{"compound": "Ir2 Mg9 Sr1", "space_group": "#141", "method": "DFT (r2SCAN)", "bulk modulus [GPa]": 53}
{"compound": "Al1 Cs9 O4", "space_group": "#140", "method": "r2SCAN+rVV10", "electrons per atom (filled shells, Cs 5p)": 5.9, "band centre from the Fermi level (filled shells, Cs 5p) [eV]": -10.56, "electrons per atom (filled shells, Al 3p)": 0.7, "band centre from the Fermi level (filled shells, Al 3p) [eV]": -4.19, "electrons per atom (filled shells, O 2p)": 5.4, "band centre from the Fermi level (filled shells, O 2p) [eV]": -3.01}
{"compound": "H1 Mn1 O10 P3 Rb1", "space_group": "#15", "method": "r2SCAN+U shifted to the HSE06 gap", "refractive index at long wavelengths": 1.61, "electronic permittivity": 2.59, "refractive index at 589 nm": 1.64, "birefringence at long wavelengths": 0.100, "birefringence at 589 nm": 0.132, "onset of direct absorption at 1 per μm [eV]": 3.03}
{"compound": "O12 Sb5 Y3", "space_group": "#217", "method": "DFT (r2SCAN)", "bulk over shear modulus": 1.52, "longitudinal sound speed [km/s]": 4.88, "transverse sound speed [km/s]": 2.89, "mean sound speed [km/s]": 3.20, "Debye temperature [K]": 381, "minimum lattice thermal conductivity [W/(m K)]": 0.95}
{"compound": "NaPt5Ge2", "space_group": "Immm", "method": "DFT (r2SCAN)", "colour CIELAB (L*)": 79, "colour CIELAB (a*)": 2, "colour CIELAB (b*)": -1, "colour CIELAB (C*)": 3}
{"compound": "C₁₄H₁₅N₅S", "space_group": "#2", "method": "r2SCAN+rVV10", "field gradient Vzz (S) [×10²¹ V/m²]": 14.1, "field gradient's asymmetry (S)": 0.76, "quadrupole coupling size (S) [MHz]": 23.7, "highest NQR line (S) [MHz]": 12.9}
{"compound": "Cr4 Cu1 Se8 V1", "space_group": "#216", "method": "r2SCAN shifted to the HSE06 gap", "direct absorption at 589 nm [per μm]": 21, "efficiency of an ideal solar cell 0.5 μm thick by direct absorption [%]": 21.3}
{"compound": "In1 Mg3 Ni2", "space_group": "#227", "method": "DFT (r2SCAN)", "unscreened plasma energy of free electrons [eV]": 4.12, "lowest plasmon [eV]": 12.43, "plasmonic quality −ε1/ε2 at 633 nm": 0.53, "sunlight absorbed by an opaque piece [%]": 33, "daylight through a 10 nm film [%]": 22, "mean interband ε2 from 800 to 2500 nm": 33}
{"compound": "Pd3 Rh1 Ti4", "space_group": "#123", "method": "DFT (r2SCAN)", "bulk modulus [GPa]": 173}
{"compound": "Ba4 Nb3 O12 Y1", "space_group": "#229", "method": "DFT (r2SCAN)", "nearest neighbours (Nb–O) [Å]": 1.97, "nearest neighbours (Y–O) [Å]": 2.20, "nearest neighbours (Ba–O) [Å]": 2.95}
{"compound": "Pt2Ag5", "space_group": "C2/m", "method": "DFT (r2SCAN)", "unscreened plasma energy of free electrons [eV]": 5.33, "least unscreened plasma energy over polarisations [eV]": 4.98, "plasmonic quality −ε1/ε2 at 633 nm": 0.54, "sunlight absorbed by an opaque piece [%]": 34, "daylight through a 10 nm film [%]": 29, "width of hyperbolic range [eV]": 0.00}
{"compound": "Mn2 Nb1 O7 P1", "space_group": "#8", "method": "r2SCAN+U", "quadrupole coupling size (Nb) [MHz]": 67.2, "highest NQR line (Nb) [MHz]": 10.3, "field gradient Vzz (P) [×10²¹ V/m²]": 2.59, "field gradient's asymmetry (P)": 0.57}
{"compound": "C₈H₁₄N₆S₂Zn", "space_group": "#2", "method": "r2SCAN+rVV10", "nearest neighbours (N–H) [Å]": 1.01, "nearest neighbours (C–H) [Å]": 1.09, "nearest neighbours (C–N) [Å]": 1.30, "nearest neighbours (C–S) [Å]": 1.76, "nearest neighbours (Zn–N) [Å]": 2.07}
{"compound": "Rb2SeBr6", "space_group": "Fm-3m", "method": "r2SCAN+rVV10", "mean electron effective mass [m_e]": 0.37}
{"compound": "Mg3In3Ga2", "space_group": "C2/m", "method": "DFT (r2SCAN)", "field gradient Vzz (Ga) [×10²¹ V/m²]": -1.62, "field gradient's asymmetry (Ga)": 0.55, "quadrupole coupling size (Ga) [MHz]": 6.69, "highest NQR line (Ga) [MHz]": 3.51}
{"compound": "Cr1 Fe2 Ru1", "space_group": "#123", "method": "DFT (r2SCAN)", "site moments (Cr) [μB]": -2.90, "site moments (Fe) [μB]": 2.86, "site moments (Ru) [μB]": 0.81}